HISS gives Mg substituting for Ga neighboring a Ga monovacancy in wurtzite gallium mononitride (total magnetic moment 2 μB for q = +2 and 1 μB for q = +1) (remark: the same atoms are lower as another defect; such values missed their lab check) a vertical emission energy for radiative electron capture at charge state +2 of 2.31 eV, a vertical optical ionization energy, electron to the conduction band, initial charge state +1 of 3.84 eV, a vertical emission energy for recombination of a valence band hole with the defect in charge state +1 of 0.22 eV and an E_opt (vertical), hole photoionization to the valence band from charge +2 of 1.75 eV. HSE06 (relaxed in HSE06) predicts that F on O's site in amorphous In-Ga-Zn oxide (In:Ga:Zn = 2:1:2) (mean over sites) (remark: a learned potential made the glass; not checked against measurements; a lower hop is often missed; one hop doesn't show how mobile it is) has a minimum single-hop activation energy for F migration, q = +1 of 1.46 eV.